We ran r2SCAN+rVV10 on La₅AsS₄ (space group I4/mmm, #139) and found that its plasma frequency is 4.63 eV, its rms Fermi velocity is 6.86 ×10⁵ m/s, its resistivity times mean free path is 16.6 ×10⁻¹⁶ Ω m², its lowest plasma frequency is 4.34 eV, its highest plasma frequency is 4.77 eV and its resistivity times mean free path along best axis is 15.1 ×10⁻¹⁶ Ω m².
When IrBrCl₃ (space group Cc, #9) is calculated with r2SCAN+rVV10, the plasma frequency is 0.36 eV, the rms Fermi velocity is 0.71 ×10⁵ m/s, the resistivity times mean free path is 337 ×10⁻¹⁶ Ω m², the lowest plasma frequency is 0.29 eV, the highest plasma frequency is 0.43 eV and the resistivity times mean free path along best axis is 273 ×10⁻¹⁶ Ω m².